Task: estimate the EAM (force field) result for tetragonal Co<sub>4</sub>PtNi<sub>4</sub> in I4/mmm.
Answer: G<sub>H</sub> 68.03 GPa, Hill Young's modulus E<sub>H</sub> 181.8 GPa, elastic constant C<sub>11</sub> 301.8 GPa, elastic constant C<sub>12</sub> 94.94 GPa, elastic constant C<sub>13</sub> 161.5 GPa and elastic constant C<sub>33</sub> 229.2 GPa

Q: What does optB88-vdW give for tetragonal MgHf<sub>3</sub>Pt<sub>2</sub> in P4/mmm?
A: The formation energy from the elements is -0.6 eV/atom.

Task: estimate the DFT-PBEsol result for trirutile lithium hexafluorotitanate (at 9 GPa) (remark: without LO-TO splitting).
Answer: highest Γ-point phonon frequency 740 cm⁻¹

Task: estimate the DFT (r2SCAN) result for tetragonal HfZr<sub>4</sub>N<sub>5</sub> in I4/mmm (+1.2% biaxial strain in the (001) plane).
Answer: length of lattice vector a 3.268 Å, length of lattice vector c 22.78 Å, calculated density 8.372 g/cm^3, average distance from each atom to its closest neighbor 2.266 Å, shortest bond length from N to its first coordination sphere 2.232 Å and first-shell N bond distance (max.) 2.312 Å